PBEsol+D3(BJ) run on monoclinic Ba8P4SO [C2/m] (remark: doubtful: it includes the strain energy of another functional's geometry) finished: enthalpy of mixing ΔH_mix from the Cmce end members Ba4P2O and Ba4P2S = 1.674 meV atom⁻¹